Calculated properties

LAK with a full core hole on r2SCAN geometries run on a-InGaZnO (In:Ga:Zn = 2:1:2), O atom (neighbours Ga at 1.86 Å (which has 5 O), In at 2.13 Å (5 O), In at 2.17 Å (6 O)), defect-free, quenched sample 5, 1 eV broadening, energy scale calibrated to ZnO's measured peak (remark: not checked against measurements; a learned potential made the glass) finished: peak cross-section of the O K-edge absorption (1st of 2 peaks) = 0.92 Mb, peak cross-section of the O K-edge absorption (2nd of 2 peaks) = 0.69 Mb
DD-r2SCAN + one-dimensional multiphonon theory with HSE06 coupling run on rutile TiO2 [P42/mnm], W on Ti's site, net spin 1 μB at charge +1 and 2 μB at charge 0 (remark: depends on the cell's size; from an extrapolated curve; other routes probably dominate; such values missed their lab check badly, and real capture can be far faster) finished: direct multiphonon capture cross-section at 300 K (electron capture at charge +1) = 2e-16 cm²
LDA run on t-phase HfO₂ (P42/nmc) with 18.8% Pr (cation-site basis) and 4.69% compensating O vacancies (O-site basis), stress-free, one quasi-random Hf26Pr6O61 cell (remark: not checked against measurements; the tetragonal cell is distorted, and is tetragonal only on average; nearer to cubic than to tetragonal) finished: shortest edge of the pseudocubic cell = 5.109 Å, middle edge of the pseudocubic cell = 5.109 Å, longest edge of the pseudocubic cell = 5.119 Å
r2SCAN run on a-InGaZnO (In:Ga:Zn = 1:3:2), O atom (bonded to 1 In, 1 Ga and 1 Zn; to 2 In and 1 Ga without the defect; 2.08 Å from the defect) at an O vacancy (charge +2; the missing O was bonded to 2 In, 1 Ga and 1 Zn; nearest metals Zn at 2.2 Å, In at 2.3 Å, In at 2.3 Å, Ga at 2.9 Å and Ga at 3.2 Å) (remark: not checked against measurements; a learned potential made the glass; without the cell's charged background, about 0.2 eV higher per unit of positive charge; with the core hole its sign may differ) finished: initial-state O 1s binding-energy shift (relative to its element's mean in the defect-free film) = 0.61 eV, initial-state O 1s binding-energy shift (relative to the same atom without the defect) = 0.59 eV
r2SCAN+rVV10 + harmonic transition-state theory run on an O vacancy near the interface of amorphous SiO2 on monolayer MoS2, 4.5 Å into the amorphous SiO2 from interface 1, total charge 0, reaction: Si-Si + H2O → Si-OH + H-Si (remark: one path at one site in one model; may include a change elsewhere in the stack; the products have a lower arrangement; only H's modes are counted; no tunnelling; not checked against measurements) finished: kinetic isotope effect on the reverse rate, hydrogen over deuterium (at 125 °C) = 2.4, kinetic isotope effect on the reverse rate, hydrogen over deuterium (at 400 °C) = 1.8
r2SCAN+rVV10 run on wurtzite GaN co-doped with Li (8.33% of cation sites) and P (8.33% of cation sites), stress-free, one quasi-random Ga40Li4P4N48 cell, uniform polarization reversal through the layered hexagonal structure finished: mean travel of the anions relative to the cations = 1.257 Å, effective charge of an anion over its travel = -3.01 e
PBEsol on HSE06 geometries run on C [Fd-3m, cubic], substitutional Fe (Fe_C), charge +1, spin 1/2, about D2d symmetry, nucleus: C with 4 C at 1.51 to 1.55 Å, 2.54 Å from the atom with the most spin, mean of 4 alike (remark: not a gapped ground state in this method) finished: isotropic ¹³C hyperfine coupling a = 9.17 MHz, axial ¹³C hyperfine coupling b (A∥ = a + 2b) = 1.62 MHz, net spin on the atom (in its Voronoi cell) = 0.009 electrons
HSE06 ΔSCF on r2SCAN geometries run on amorphous Ga-Zn mixed oxide with a molar Ga-to-Zn ratio of 1:5, O atom (neighbours Zn at 1.94 Å (which has 4 O), Zn at 2.02 Å (4 O), Zn at 2.07 Å (4 O), Zn at 2.10 Å (4 O), Zn at 2.28 Å (5 O); 2.67 Å from the defect) at interstitial H (charge -1; as H on metal; nearest metals Zn at 1.7 Å, Zn at 1.8 Å, Zn at 2.8 Å, Zn at 3.3 Å and Zn at 3.4 Å) (remark: not checked against measurements; a learned potential made the glass; usually not the lowest form at this charge; without the cell's charged background, about 0.2 eV higher per unit of positive charge) finished: core-level O 1s binding-energy shift (relative to its element's mean in the defect-free film) = -0.75 eV
LAK on r2SCAN geometries run on amorphous In-Zn mixed oxide with a molar In-to-Zn ratio of 2:1, O atom (bonded to 2 In and 2 Zn at 1.92 to 2.23 Å), defect-free, quenched sample 7 (remark: such values missed their lab check; a learned potential made the glass) finished: quadrupole coupling C_Q of ¹⁷O = 1.91 MHz
HSE06-D3(BJ)//r2SCAN+rVV10 with a ωB97M-V cluster correction run on Ge(110):H with one H per top Ge, etch step (*Ge)(*GeH)2GeCl + Cl(g) → (*GeH)2GeCl2 + *Ge• (Cl• breaking the Ge-Ge back bond), 1.36 nm² cell (remark: not checked against measurements; without the halogen atom's spin-orbit coupling) finished: reaction energy (from the separated reactants to the product) = -1.60 eV
r2SCAN+rVV10 run on one Pb atom on a free-standing 1H-WSe₂ sheet with a WSe3 vacancy complex cut from the top side, three Se neighbours of the missing W being absent, at the transition state for passing through finished: height above the sheet's mid-plane = -0.86 Å, Bader charge of Pb = 0.46 e, Hirshfeld moment of Pb = 0.00 μB, net spin moment = 0.0 μB, shortest Pb-Se distance = 2.67 Å, shortest Pb-W distance = 2.82 Å
DD-r2SCAN run on HfZrO4 [Pc], N on O's site, on the O site with 2 Hf + 1 Zr neighbours at a mean 2.11 Å, net spin 1 μB at charge 0 and 0 μB at charge -1, in a metastable form at charge -1 (remark: one charge is never the lowest (negative U); such values missed their lab check) finished: vertical emission energy if radiative (electron capture at charge 0) = 2.34 eV, vertical photoionization energy (electron release from charge -1) = 4.87 eV
LDA on r2SCAN+rVV10 geometries run on Zr dopant on the Hf site at the 180° (110) domain wall in orthorhombic Pca2_1 HfO₂, with the tetragonal pattern reversed and the polar layers in register, charge 0, defect at (0, 0, 0) of the non-polar parent's cell, one defect per 73 Å² of wall, wall moving with oxygen crossing the cation plane (remark: not checked against measurements; depends on the cell's width) finished: barrier for the wall to step through the defect (easier direction) = 0.252 eV, barrier for the wall to step through the defect (harder direction) = 0.253 eV, highest overall climb for the wall to pass the defect (easier direction) = 0.274 eV, highest overall climb for the wall to pass the defect (harder direction) = 0.275 eV, barrier for the same area of wall without the defect = 0.271 eV
r2SCAN run on BeSe [F-43m, cubic], in shear on (111) along [1-10], other stresses relaxed finished: volume change (at 38.5% shear strain) = -1.3 %, volume change (at 39.4% shear strain) = -1.0 %
HSE06 run on alpha-Al₂O₃, Ru in an interstitial position (Ruᵢ), charge 0, spin 1, about S6 symmetry, nucleus: Al with 6 O at 1.84 to 1.98 Å, 3.69 Å from the atom with the most spin, mean of 6 alike (remark: the ground state is unsure; the isotropic part lacks core polarization) finished: principal ²⁷Al hyperfine value (smallest in size) = 2.60 MHz, principal ²⁷Al hyperfine value (middle in size) = 2.95 MHz, principal ²⁷Al hyperfine value (largest in size) = 4.24 MHz
PBEsol on HSE06 geometries run on h-BN [P63/mmc], Si on B's site next to interstitial H, at the measured lattice, charge +1, spin 1/2, about Cs symmetry, nucleus: N with 3 B at 1.44 to 1.45 Å, 3.63 Å from the atom with the most spin, mean of 2 alike (remark: this charge is never the stable one) finished: isotropic ¹⁴N hyperfine coupling a = 2.30 MHz, axial ¹⁴N hyperfine coupling b (A∥ = a + 2b) = 0.47 MHz, quadrupole coupling eQVzz/h of ¹⁴N = 0.21 MHz, net spin on the atom (in its Voronoi cell) = 0.011 electrons
HISS run on monoclinic HfO₂ [P2₁/c, monoclinic], Sn-C pair (Sn_Hf–C_O), on the O site with 3 Hf neighbours at a mean 2.08 Å, net spin 0 μB at charge +2 and 1 μB at charge +1, in a metastable form at charge +2 (remark: a lower electronic state was found; one charge is never the lowest (negative U); such values missed their lab check) finished: emission width at 0 K (electron capture at charge +2) = 0.58 eV
LC-ωPBE-D3(BJ)/SMD//B3LYP-D4 run on Ge(OH)₃-GeH₃ + F⁻ + NH₄⁺ in water, Ge-Ge bond cleavage (cluster model of germanium), 3 further explicit waters, etchant at 1 mol/L, its parts already together, associative path (remark: this method missed its lab check) finished: Gibbs energy of the reactant complex relative to the separated reactants (25 °C) = 26.2 kJ/mol, Gibbs energy of the first transition state relative to the separated reactants (Ge-F forms, 25 °C) = 36.8 kJ/mol, Gibbs energy of the first intermediate relative to the separated reactants (adduct, 25 °C) = 36.3 kJ/mol, Gibbs energy of the second transition state relative to the separated reactants (Ge-Ge breaks, 25 °C) = 147.2 kJ/mol, Gibbs energy of the second intermediate relative to the separated reactants (with the bond broken and a new group on the center, 25 °C) = 141.9 kJ/mol, Gibbs energy of the third transition state relative to the separated reactants (H transfer, 25 °C) = 144.8 kJ/mol
transition-state theory on r2SCAN+rVV10 run on amorphous-phase Ga₂O₃, one N2 molecule, at one cell's bottleneck, in a ring of 6 Ga and 6 O atoms, centred 1.78 Å from the nearest atom of the undisturbed glass, closest contact N to O 2.30 Å (remark: not checked against measurements; a learned potential made the glass; bonds of the glass change; for the intact gas, which may also react with the glass; one of the path's saddles is unconfirmed, so the barrier may be too low; a lower path may be missing; uncertain by an order of magnitude or more; a real film may be far more permeable) finished: log10 of the permeability in mol/(m s Pa) (that cell's, dilute gas, 25 °C) = -84.6, log10 of the permeability in mol/(m s Pa) (that cell's, dilute gas, 200 °C) = -59.0, log10 of the permeability in mol/(m s Pa) (that cell's, dilute gas, 400 °C) = -46.1
HSE06 on r2SCAN geometries run on a-InGaZnO (In:Ga:Zn = 2:3:1), O atom (bonded to 1 In and 2 Ga; 3.64 Å from the defect) at an O vacancy (charge 0; the missing O was bonded to 1 In and 2 Ga; nearest metals Ga at 1.6 Å, Ga at 1.6 Å, In at 2.3 Å, Ga at 3.5 Å and Ga at 3.8 Å) (remark: such values missed their lab check; a learned potential made the glass) finished: quadrupole coupling C_Q of ¹⁷O = 3.33 MHz
r2SCAN on r2SCAN+rVV10 geometries run on AlN(0001) with 0.75 F per top-layer Al atom, C atom (bonded to 3 H and C; C-C 1.47 Å) of intact adsorbed acetylacetone (enol), coverage 1.00 per nm² (remark: the slab has an unscreened polarization field; a bond of the surface opens) finished: Bader charge of C (ground state) = -0.07 e, Bader charge of C (with the core hole, counting its charge) = -1.16 e, adsorbate's gain of Bader electrons with the core hole (which overstates the charge transfer) = 0.10
r2SCAN run on amorphous In-Ga mixed oxide with a molar In-to-Ga ratio of 1:2, O atom (bonded to 4 Ga; to 3 Ga without the defect; 2.31 Å from the defect) at interstitial H (charge -1; as H on metal; nearest metals Ga at 1.5 Å, Ga at 1.9 Å, Ga at 2.8 Å, In at 3.0 Å and Ga at 3.1 Å) (remark: not checked against measurements; a learned potential made the glass; usually not the lowest form at this charge; without the cell's charged background, about 0.2 eV higher per unit of positive charge; with the core hole its sign may differ) finished: initial-state O 1s binding-energy shift (relative to its element's mean in the defect-free film) = 0.27 eV, initial-state O 1s binding-energy shift (relative to the same atom without the defect) = 0.12 eV
harmonic transition-state theory on RPBE//rev-vdW-DF2 run on reaction Ir(cod)(Cp)* + O* → Ir(cyclo[CCH₂CH₂CHCHCH₂CH₂CH])(Cp)* + OH* on Ir(100), cod: 1,5-cyclooctadiene (remark: an adsorbate's ring lies on the surface, and has nearly left its metal; a lower path, on which other bonds change too, may exist; a much lower path may exist) finished: log10 of the backward rate constant in s⁻¹ (300 °C, per site at unit coverages) = -19.4
PBEsol ΔSCF on HSE06 geometries run on SiO₂/GaN system (polar GaN orientations), added Si atom (bonded to 3 N at 1.88 to 1.93 Å; 0.6 Å into the GaN from the interface at the Ga face (0001) of GaN) at a Ga dangling bond (backed by three N) with Si in place of the Ga (charge 0; 0.6 Å into the GaN from the interface at the Ga face (0001) of GaN) in a stack (remark: atoms' shifts narrowly missed their lab check; one small model of the interface; the frozen core made Si's shifts 12% too large in test molecules; includes this model's interface dipole) finished: core-level Si 2p binding-energy shift (relative to the mean line inside the amorphous SiO2 without the defect) = -2.25 eV, initial-state part of the Si 2p shift (relative to the mean line inside the amorphous SiO2 without the defect) = -0.61 eV, final-state (screening) part of the Si 2p shift (relative to the mean line inside the amorphous SiO2 without the defect) = -1.64 eV